[r²SCAN] CaAg2P2 (I4/mmm): electrons per atom (filled shells, Ag 4d) = 9.8, band centre from the Fermi level (filled shells, Ag 4d) = -5.65 eV, electrons per atom (filled shells, P 3p) = 4.2, band centre from the Fermi level (filled shells, P 3p) = -4.27 eV
[r²SCAN] Sc2ZrRu5Si2 (P4/mbm): electrons per atom (filled shells, Si 3p) = 2.6, band centre from the Fermi level (filled shells, Si 3p) = -4.20 eV